Computed values

crystal, method, shortest bond from adsorbate C to surface Ir [Å], longest C-H bond length within the adsorbate [Å], longest C-C bond length within the adsorbate [Å]
CH2CHCH/Ir(111), rev-vdW-DF2, 2.02, 1.11, 1.49